Computed values

neutral Ga atom interacting with a neutral Ru atom in vacuum, lowest electronic state found, head-on collision, by centre-of-mass energy by scalar-relativistic Hartree-Fock (remark: not checked against measurements) -> distance of closest approach (at 1000 eV) 0.615 Å, distance of closest approach (at 3000 eV) 0.4436 Å
an isolated pair of neutral He and Bi atoms, lowest electronic state found, head-on collision, by centre-of-mass energy by scalar-relativistic CCSD(T) (remark: not checked against measurements) -> distance of closest approach (at 300 eV) 0.500 Å, distance of closest approach (at 1000 eV) 0.3156 Å, distance of closest approach (at 3000 eV) 0.1904 Å
neutral Sn atom interacting with a neutral Pb atom in vacuum, lowest electronic state found, head-on collision, by centre-of-mass energy by scalar-relativistic Hartree-Fock (remark: not checked against measurements; lacks spin-orbit coupling, which matters here) -> distance of closest approach (at 1 eV) 2.280 Å, distance of closest approach (at 3 eV) 2.124 Å, distance of closest approach (at 10 eV) 1.861 Å, distance of closest approach (at 30 eV) 1.585 Å, distance of closest approach (at 100 eV) 1.294 Å
an isolated pair of neutral Ni and Cs atoms, lowest electronic state found, head-on collision, by centre-of-mass energy by scalar-relativistic MP2 (remark: not checked against measurements; less sure, as one determinant describes the pair poorly) -> distance of closest approach (at 1 eV) 2.058 Å, distance of closest approach (at 3000 eV) 0.4553 Å
an isolated pair of neutral Mg and Co atoms, lowest electronic state found, head-on collision, by centre-of-mass energy by scalar-relativistic CCSD(T) (remark: not checked against measurements) -> distance of closest approach (at 1 eV) 1.973 Å, distance of closest approach (at 3 eV) 1.734 Å, distance of closest approach (at 100 eV) 0.871 Å, distance of closest approach (at 300 eV) 0.643 Å, distance of closest approach (at 1000 eV) 0.430 Å, distance of closest approach (at 3000 eV) 0.2842 Å
neutral Ag atom interacting with a neutral In atom in vacuum, lowest electronic state found, head-on collision, by centre-of-mass energy by scalar-relativistic CCSD(T) (remark: not checked against measurements) -> distance of closest approach (at 1 eV) 2.031 Å, distance of closest approach (at 3 eV) 1.921 Å, distance of closest approach (at 10 eV) 1.726 Å, distance of closest approach (at 30 eV) 1.501 Å, distance of closest approach (at 100 eV) 1.229 Å, distance of closest approach (at 300 eV) 0.969 Å
neutral Fe atom interacting with a neutral Se atom in vacuum, lowest electronic state found, head-on collision, by centre-of-mass energy by scalar-relativistic MP2 (remark: not checked against measurements; less sure, as one determinant describes the pair poorly) -> distance of closest approach (at 100 eV) 0.998 Å
neutral Mo atom interacting with a neutral Pt atom in vacuum, lowest electronic state found, head-on collision, by centre-of-mass energy by scalar-relativistic LDA (remark: not checked against measurements) -> distance of closest approach (at 300 eV) 0.956 Å, distance of closest approach (at 1000 eV) 0.726 Å, distance of closest approach (at 3000 eV) 0.532 Å
neutral Sn atom interacting with a neutral Xe atom in vacuum, lowest electronic state found, head-on collision, by centre-of-mass energy by scalar-relativistic CCSD(T) (remark: not checked against measurements) -> distance of closest approach (at 1 eV) 2.575 Å, distance of closest approach (at 3 eV) 2.295 Å, distance of closest approach (at 10 eV) 1.957 Å, distance of closest approach (at 30 eV) 1.636 Å, distance of closest approach (at 100 eV) 1.290 Å, distance of closest approach (at 300 eV) 1.015 Å
neutral W atom interacting with a neutral Hg atom in vacuum, lowest electronic state found, head-on collision, by centre-of-mass energy by scalar-relativistic MP2 (remark: not checked against measurements; lacks spin-orbit coupling, which matters here) -> distance of closest approach (at 1 eV) 2.251 Å, distance of closest approach (at 3 eV) 2.081 Å, distance of closest approach (at 30 eV) 1.560 Å, distance of closest approach (at 100 eV) 1.265 Å
an isolated pair of neutral Al and S atoms, lowest electronic state found, head-on collision, by centre-of-mass energy by scalar-relativistic ωB97M-V (remark: not checked against measurements) -> distance of closest approach (at 1 eV) 1.552 Å, distance of closest approach (at 3 eV) 1.496 Å, distance of closest approach (at 10 eV) 1.362 Å, distance of closest approach (at 30 eV) 1.154 Å, distance of closest approach (at 100 eV) 0.851 Å, distance of closest approach (at 300 eV) 0.613 Å
neutral Ar atom interacting with a second neutral Ar atom in vacuum, lowest electronic state found, head-on collision, by centre-of-mass energy by scalar-relativistic Hartree-Fock (remark: the same calculation in r2SCAN missed its lab check on noble gases' repulsion below 80 eV) -> distance of closest approach (at 1000 eV) 0.4565 Å, distance of closest approach (at 3000 eV) 0.294 Å
neutral K atom interacting with a neutral In atom in vacuum, lowest electronic state found, head-on collision, by centre-of-mass energy by scalar-relativistic PBE0 (remark: not checked against measurements) -> distance of closest approach (at 1 eV) 2.407 Å, distance of closest approach (at 3 eV) 2.114 Å, distance of closest approach (at 10 eV) 1.753 Å, distance of closest approach (at 30 eV) 1.433 Å, distance of closest approach (at 100 eV) 1.101 Å, distance of closest approach (at 300 eV) 0.831 Å
neutral V atom interacting with a neutral Pb atom in vacuum, lowest electronic state found, head-on collision, by centre-of-mass energy by scalar-relativistic Hartree-Fock (remark: not checked against measurements) -> distance of closest approach (at 300 eV) 0.899 Å, distance of closest approach (at 1000 eV) 0.655 Å, distance of closest approach (at 3000 eV) 0.4688 Å
an isolated pair of neutral Si and Rh atoms, lowest electronic state found, head-on collision, by centre-of-mass energy by scalar-relativistic Hartree-Fock (remark: not checked against measurements) -> distance of closest approach (at 1 eV) 1.823 Å, distance of closest approach (at 3 eV) 1.680 Å, distance of closest approach (at 10 eV) 1.463 Å, distance of closest approach (at 30 eV) 1.248 Å, distance of closest approach (at 100 eV) 1.002 Å, distance of closest approach (at 300 eV) 0.767 Å
neutral Cl atom interacting with a neutral Tl atom in vacuum, lowest electronic state found, head-on collision, by centre-of-mass energy by scalar-relativistic CCSD(T) (remark: not checked against measurements; lacks spin-orbit coupling, which matters here) -> distance of closest approach (at 1 eV) 1.836 Å, distance of closest approach (at 3 eV) 1.766 Å, distance of closest approach (at 10 eV) 1.611 Å, distance of closest approach (at 30 eV) 1.392 Å, distance of closest approach (at 100 eV) 1.107 Å
an isolated pair of neutral Cl and Mo atoms, lowest electronic state found, head-on collision, by centre-of-mass energy by scalar-relativistic CCSD(T) (remark: not checked against measurements) -> distance of closest approach (at 1 eV) 1.745 Å, distance of closest approach (at 3 eV) 1.676 Å, distance of closest approach (at 10 eV) 1.519 Å, distance of closest approach (at 30 eV) 1.302 Å, distance of closest approach (at 100 eV) 1.033 Å, distance of closest approach (at 300 eV) 0.796 Å
neutral Zr atom interacting with a neutral Tl atom in vacuum, lowest electronic state found, head-on collision, by centre-of-mass energy by scalar-relativistic MP2 (remark: not checked against measurements; lacks spin-orbit coupling, which matters here; less sure, as one determinant describes the pair poorly) -> distance of closest approach (at 1 eV) 2.229 Å, distance of closest approach (at 3 eV) 2.090 Å
neutral I atom interacting with a neutral Re atom in vacuum, lowest electronic state found, head-on collision, by centre-of-mass energy by scalar-relativistic CCSD(T) (remark: not checked against measurements) -> distance of closest approach (at 300 eV) 1.016 Å, distance of closest approach (at 1000 eV) 0.757 Å, distance of closest approach (at 3000 eV) 0.558 Å
an isolated pair of neutral Ga and Ta atoms, lowest electronic state found, head-on collision, by centre-of-mass energy by scalar-relativistic r²SCAN (remark: not checked against measurements; lacks spin-orbit coupling, which matters here) -> distance of closest approach (at 1 eV) 1.946 Å, distance of closest approach (at 3 eV) 1.831 Å, distance of closest approach (at 10 eV) 1.618 Å, distance of closest approach (at 30 eV) 1.381 Å, distance of closest approach (at 100 eV) 1.112 Å
an isolated pair of neutral Al and Ir atoms, lowest electronic state found, head-on collision, by centre-of-mass energy by scalar-relativistic Hartree-Fock (remark: not checked against measurements) -> distance of closest approach (at 300 eV) 0.794 Å, distance of closest approach (at 1000 eV) 0.561 Å, distance of closest approach (at 3000 eV) 0.3907 Å
neutral N atom interacting with a neutral Ba atom in vacuum, lowest electronic state found, head-on collision, by centre-of-mass energy by scalar-relativistic ωB97M-V (remark: not checked against measurements) -> distance of closest approach (at 1 eV) 1.541 Å, distance of closest approach (at 3 eV) 1.467 Å, distance of closest approach (at 10 eV) 1.323 Å, distance of closest approach (at 30 eV) 1.145 Å, distance of closest approach (at 100 eV) 0.915 Å, distance of closest approach (at 300 eV) 0.681 Å
neutral Pt atom interacting with a neutral Bi atom in vacuum, lowest electronic state found, head-on collision, by centre-of-mass energy by scalar-relativistic CCSD(T) (remark: not checked against measurements; lacks spin-orbit coupling, which matters here) -> distance of closest approach (at 1 eV) 1.978 Å, distance of closest approach (at 3 eV) 1.910 Å, distance of closest approach (at 10 eV) 1.769 Å, distance of closest approach (at 30 eV) 1.576 Å, distance of closest approach (at 100 eV) 1.318 Å
neutral Si atom interacting with a second neutral Si atom in vacuum, lowest electronic state found, head-on collision, by centre-of-mass energy by scalar-relativistic LDA (remark: not checked against measurements) -> distance of closest approach (at 1 eV) 1.576 Å, distance of closest approach (at 3 eV) 1.508 Å, distance of closest approach (at 10 eV) 1.353 Å, distance of closest approach (at 30 eV) 1.124 Å, distance of closest approach (at 100 eV) 0.828 Å, distance of closest approach (at 300 eV) 0.604 Å